crystal; space group; case; method; result
γ-gallium selenide; R3m; nanosheet, number of layers: 1; r2SCAN+D3(BJ); "mean distance to the nearest neighbour 2.445 Å; height between the outermost atoms 4.755 Å; lattice constant a 3.752 Å"
CuBa2O3 (001) surface; Immm; 19.4 Å thick film; DFT-PBEsol; "mean distance to the nearest neighbour 2.183 Å; distance between the film's outermost nuclei 16.77 Å; shortest distance between two atoms 1.889 Å"